compound & symmetry & functional & remark & energy of mixing from Sb and As in the R-3m structure [meV/atom] \\
\hline
SbAs & R3m & WC & doubtful: it includes the strain energy of another functional's geometry & -9.769 \\